Simulation summary

[PBEsol+D3(BJ)] ordered Ba₂.₅Sr₀.₅BPO₃ in P6̄m2 (remark: doubtful: it includes the strain energy of another functional's geometry): energy of mixing from Sr3BPO3 and Ba3BPO3 in the P63/mmc structure = -0.950 meV/atom
[PBEsol+D3(BJ)] BaSr₂BPO₃ in P6₃mc (remark: doubtful: it includes the strain energy of another functional's geometry): energy of mixing from Sr3BPO3 and Ba3BPO3 in the P63/mmc structure = -5.668 meV/atom